DFT results

When SrAl2TiO6 (space group P4/mmm) is calculated with rigid-ion Morse (force field), the elastic modulus C11 is 207.1 GPa, the elastic modulus C12 is 224.1 GPa, the elastic modulus C13 is 131.5 GPa, the elastic modulus C33 is 314.7 GPa and the elastic modulus C44 is 36.09 GPa.